Simulation summary

Q: What does PBE0 give for Cu$_{2}$GaInSe$_{4}$ (I$\bar{4}$) (-2.4% biaxial strain in the (001) plane)?
A: The calculated direct band gap is 1.644 eV.